TaVO5 [P2/m], at 5 GPa / BLYP / hole conductivity effective mass (directional harmonic mean): 1.859 m_e
trigonal Mg$_{2}$ZnO$_{3}$ [P3m1, #156], -1.6% (0001) biaxial strain / r2SCAN / hole conductivity effective mass (directional harmonic mean): 1.092 m_e / strain energy per atom: 3.930 meV atom⁻¹ / avg. in-plane stress (+ = tension): -3.443 GPa
cubic CsNaNiF$_{6}$ [F$\bar{4}$3m, #216] / PBE (remark: doubtful) / hole conductivity effective mass (directional harmonic mean): 6.095 m_e
AlInC3N6 [R3c], on the lattice of InGaC3N6 / r2SCAN / hole conductivity effective mass (directional harmonic mean): 1.579 m_e
cubic ordered BaHf$_{0.5}$Zr$_{0.5}$O$_{3}$ [Fm$\bar{3}$m, #225], -3% (001) biaxial strain / PBEsol (remark: doubtful) / hole conductivity effective mass (directional harmonic mean): 1.152 m_e
rhombohedral PbCdSTe [R3m, #160] / SCAN / hole conductivity effective mass (directional harmonic mean): 0.421 m_e
tetragonal ordered HfGe$_{0.5}$Si$_{0.5}$O$_{4}$ [I$\bar{4}$, #82] / PBE (remark: doubtful) / hole conductivity effective mass (directional harmonic mean): 1.496 m_e
monoclinic ordered Ge$_{0.5}$Si$_{0.5}$O$_{2}$ [C2, #5], +2.4% (001) biaxial strain / PBEsol (remark: doubtful) / hole conductivity effective mass (directional harmonic mean): 3.863 m_e
ScCu2GaO4 [P-3m1], at 12 GPa / PBE (remark: doubtful) / hole conductivity effective mass (directional harmonic mean): 0.976 m_e
monoclinic Hf$_{2}$N$_{2}$O [Cm, #8], +4.5% [010]/[100] shear strain / PBE / hole conductivity effective mass (directional harmonic mean): 1.144 m_e
monoclinic ordered Hf$_{0.5}$Zr$_{0.5}$SnS$_{4}$ [C2/m, #12] / PBEsol (remark: doubtful: the gap is so narrow that the bands may be inverted) / hole conductivity effective mass (directional harmonic mean): 0.639 m_e
Mg4S2SeTe [R3m] / PBEsol / hole conductivity effective mass (directional harmonic mean): 0.458 m_e
Hf3ZrO8 [C2/m], -3% biaxial strain in the (001) plane, other dimensions held / PBE / hole conductivity effective mass (directional harmonic mean): 2.423 m_e / strain energy per atom: 37.50 meV atom⁻¹ / avg. in-plane stress (+ = tension): -16.14 GPa
cubic ordered Cd$_{0.5}$Zn$_{0.5}$In$_{2}$O$_{4}$ [F$\bar{4}$3m, #216], +0.75% [001] uniaxial strain / PBE (remark: doubtful) / hole conductivity effective mass (directional harmonic mean): 2.840 m_e
calcite-type cadmium carbonate, +1.5% (10$\bar{1}$0) biaxial strain / r2SCAN / hole conductivity effective mass (directional harmonic mean): 1.634 m_e / strain energy per atom: 1.875 meV atom⁻¹ / avg. in-plane stress (+ = tension): 1.958 GPa
chalcopyrite beryllium silicon nitride [I$\bar{4}$2d, #122], +1.6% [001] uniaxial strain / PBEsol / hole conductivity effective mass (directional harmonic mean): 0.845 m_e / strain energy per atom: 2.021 meV atom⁻¹ / σ$_{uniaxial}$ (tensile > 0): 5.032 GPa
monoclinic AlB$_{3}$N$_{4}$ [C2/m, #12], +1% (001) biaxial strain / AM05 / hole conductivity effective mass (directional harmonic mean): 2.048 m_e
rhombohedral ordered Sc$_{0.8}$In$_{0.2}$N [R$\bar{3}$m, #166], +1.5% [11$\bar{2}$0] uniaxial strain / PBEsol / hole conductivity effective mass (directional harmonic mean): 0.391 m_e / strain energy per atom: 2.781 meV atom⁻¹ / σ$_{uniaxial}$ (tensile > 0): 5.310 GPa
monoclinic ordered YSc$_{0.5}$In$_{0.5}$N$_{2}$ [P2/m, #10] / PBEsol / hole conductivity effective mass (directional harmonic mean): 0.399 m_e
orthorhombic As$_{2}$SiO$_{5}$ [Cmc2$_{1}$, #36] / mBJ / hole conductivity effective mass (directional harmonic mean): 2.671 m_e
hexagonal AlBN$_{2}$ [P$\bar{6}$m2, #187], at 2 GPa / PBE+D3 / hole conductivity effective mass (directional harmonic mean): 1.861 m_e
trigonal ZrSi$_{7}$C$_{8}$ [P3m1, #156] / PBEsol / hole conductivity effective mass (directional harmonic mean): 0.906 m_e
NiBi2PbO6 [R3] / r2SCAN (remark: doubtful) / hole conductivity effective mass (directional harmonic mean): 3.917 m_e
tetragonal ordered Hf$_{0.2}$Zr$_{0.8}$O$_{2}$ [I4/m, #87], +1.5% (001) biaxial strain / LDA / hole conductivity effective mass (directional harmonic mean): 0.697 m_e